| Compound | Space group | System | Theory | Remark | Result |
|---|---|---|---|---|---|
| WMoSeTe2S | P3m1 | - | rev-vdW-DF2 | - | calculated Eg 0.5 eV |
| CuMnSe2 | R-3m | (11-20)-oriented surface, slab thickness = 3.7 Å | GGA-PBE | - | electronic DOS in a window of about ±0.2 eV centered on the Fermi energy 0.336 states/eV per atom; spin polarisation in the vicinity of the Fermi level 99.99 %; highest spin magnetic moment among all atomic sites 3.730 μ_B |
| InAlAsSb | P3m1 | tin at the indium position (SnIn), 1-in-9 replacement | GGA-PBE | doubtful: it includes the strain energy of another functional's geometry | ΔE_sub 0.7 eV |
| CoPd2Ni2 | I4mm | (110) surface, 7.4 Å film | GGA-PBEsol | - | electronic DOS in a window of about ±0.2 eV centered on the Fermi energy 1.453 states/eV per atom; spin polarisation in the vicinity of the Fermi level -78.32 %; highest spin magnetic moment among all atomic sites 2.028 μ_B |